When carbon substituting for oxygen adjacent to niobium substituting for zirconium in monoclinic ZrO2 (P2_1/c, #14) (net charge -2, oxygen site of coordination number 4, defect symmetry C1) is calculated with HSE06 at r²SCAN's lattice, the C–Nb bond length at the defect is 2.019 Å.